DFT results

| Crystal | Space group | System | Theory | Remark | Result |
|---|---|---|---|---|---|
| the reaction HCOOH* → HCOO* + H* on Ir(111) precovered with 1.9 acac per nm² | - | 1.61 nm² cell, acac: acetylacetonate | rev-vdW-DF2 | - | oxygen-hydrogen distance in the activated complex (bond being broken) 1.44 angstrom; magnitude of the TS imaginary frequency with the slab atoms held fixed 323 cm⁻¹; q_ads(TS), net Bader charge -0.32 e; ZPE difference between transition state and initial state -0.16 eV |
| a bilayer of BiTeI (Te-Bi-I from the bottom) in AbC BcA stacking | - | sites lettered from the bottom, anions in capitals | HSE06 on r2SCAN+rVV10 geometries | not checked against measurements | calculated electronic band gap 1.7 eV |
| V_Si near the SiO2/4H-SiC(1-100) interface | - | 3.8 Å past interface 2 into 4H-SiC, position bonded to 4 carbon atoms | HISS | one site in one model; the defect moves or rebonds away from this site; the same calculation in HSE06 missed its lab check | position of the +2/+1 charge transition level relative to the valence-band maximum of 4H-SiC 1.38 eV; position of the +1/0 charge transition level relative to the valence-band maximum of 4H-SiC 2.19 eV; position of the 0/-2 charge transition level relative to the valence-band maximum of 4H-SiC 2.65 eV |
| wurtzite AlN | No. 186 | oxygen incorporated on the nitrogen sublattice complexed with a missing aluminum atom, charge 0, Cs symmetry, atom: the defect's O, with 3 Al as neighbours | RPBE at r2SCAN's lattice | the ground state's spin is unsure | Einstein wavenumber ν̃_E in the stiffest direction with the remaining atoms held fixed 604 cm⁻¹ |
| bare bixbyite Y2O3(111) | - | surface Y atom (bonded to 5 O, and to S of the adsorbate; 0.9 Å below the adsorbate-free surface's top heavy atom; one of 3 alike) beside reacted EtSH (split into C2H5S (on Y) and H (on O)), coverage 0.52 per nm² | r2SCAN ΔSCF on r2SCAN+rVV10 geometries | its lab check passed, but had no case like this; its calibration, in a metal, may not carry over; other products may be lower; less sure for a transition metal in a compound | E_B(Y 3d5/2) (adsorbate-free surface E_vac = 0, calibrated to one experimental line) 160.90 eV |
| WSSe/WSSe bilayer (AbA BcB, bottom layer S-W-Se, top layer Se-W-S, both read upward) | - | layers pressed together at 8 GPa, registry given from bottom to top, anions as capital letters | rev-vdW-DF2 with spin-orbit coupling | not checked against measurements | valence-band splitting Δ_v(K) between the two highest bands 159 meV; interlayer electrostatic potential difference (top minus bottom, averaged over each layer's atoms) -102.4 mV |
| amorphous In-Ga-Zn oxide (In:Ga:Zn = 1:4:1) | - | Ga atom (bonded to 5 O; 3.82 Å from the defect) at an O vacancy (charge +2; the missing O was bonded to 1 Ga and 2 Zn; nearest metals Ga at 2.2 Å, Zn at 2.4 Å, Zn at 2.6 Å, Ga at 3.2 Å and Ga at 3.5 Å) | LAK on r2SCAN geometries | such values missed their lab check; a learned potential made the glass; includes a lasting rearrangement of the glass | NQCC C_Q for Ga-71 19.3 MHz |
| α-phase AlF3(11-20) | - | reaction AlBr3* → Al vacancy + AlBr3(g) at a top Al atom (originally bonded to 5 F), simulation cell with a 1.39 nm² cross-section parallel to the surface | HSE06-D3(BJ)//r2SCAN+rVV10 | not checked against measurements; a state may be metastable | E_des of the etch product 3.03 eV |
| reactant complex (RC) for the insertion reaction Ta(CH3)3Cl2 + SiCl2 → Ta(SiCl2CH3)(CH3)2Cl2 in the gas phase | - | singlet state | ωB97M-V//ωB97X-D3(BJ) | not checked against measurements | ΔH_298 with respect to the isolated reactants -15.2 kJ mol⁻¹ |
| β-Si3N4(0001) with 6.0 Si-H and 6.0 NH per nm² | - | etch step (*N)2(*NH)SiH + HCl(g) → (*N)(*NH)SiHCl + *NH (HCl breaking the Si-N back bond (to *N)), 1.50 nm² cell | RPBE//r2SCAN+rVV10 | not checked against measurements | E_ads of the reactant (negative if bound) -0.05 eV; energy change on forming the product from the separated reactants 1.26 eV; reaction energy at the most favourable site found (product relative to separated reactants) 0.35 eV |
| amorphous InGaZnO4 with 6.9 OH per nm² | - | band of the antisymmetric Si-Cl stretch of Cl bonded to Si (3 modes per cell) at the reacting site after the step O-H* + Si2Cl6 → O-Si(SiCl3)Cl2* + HCl (SiCl3 = trichlorosilyl), 1.2 nm² cell | r2SCAN+rVV10 | not checked against measurements; one small patch, and a learned potential made the glass; the product may have lower forms | out-of-plane IR intensity per cell 21 km/mol |
| MoCl5 on the fully Si–H terminated 4H-SiC(0001) surface | - | coverage 1.02 × 10¹⁴ cm⁻², molecular state | r2SCAN+rVV10 | the gap nearly closes, so it's sensitive to the cell and method | smallest interatomic distance between non-bonded adsorbate Cl and surface H atoms 2.94 angstrom; largest adsorption-induced change in Mo-Cl bond length 0.004 angstrom |